DFT results

crystal  case  method  remark  result
H_i near the a-HfO2/a-SiO2 interface  depth of 0.5 Å in amorphous SiO2 from interface 2, 1 O neighbor(s) in charge state +1, 1 Si neighbor(s) in charge state -1  r²SCAN  one site in one model; the same calculation in HSE06 missed its lab check  transition level above valence band of amorphous HfO2 (+1/-1) 3.24 eV
low-density amorphous structure of InGaZnO4 at 5.24 grams per cubic centimetre  O atom (bonded to 2 In, 1 Ga and 1 Zn at 1.83 to 2.35 Å), melt-quench model no. 3, without defects  HSE06 on r2SCAN geometries  such values missed their lab check; a learned potential made the glass  quadrupole coupling C_Q of ¹⁷O -2.28 MHz
4H-carborundum  B in an interstitial position, 4H polytype, charge +2, spin 1/2, about C3v symmetry, nucleus: C with 1 B at 1.67 Å and 4 Si at 1.94 to 2.02 Å, 1.67 Å from the atom with the most spin, mean of 3 alike  PBEsol on HSE06 geometries  -  isotropic ¹³C hyperfine coupling a 3.05 MHz; axial ¹³C hyperfine coupling b (A∥ = a + 2b) 4.41 MHz; net spin on the atom (in its Voronoi cell) 0.050 electrons
perfect crystal of bcc Mo  T = 0 K, pulled ⊥ (111), fixed transverse lattice, no shear, minimal cell (no slip possible), σ > 0 in tension  r²SCAN  -  normal stress (at 0% strain) -0.1 GPa; normal stress (at 3% strain) 10.9 GPa; normal stress (at 6% strain) 19.4 GPa; normal stress (at 9% strain) 25.8 GPa; normal stress (at 12% strain) 30.9 GPa; normal stress (at 15% strain) 34.9 GPa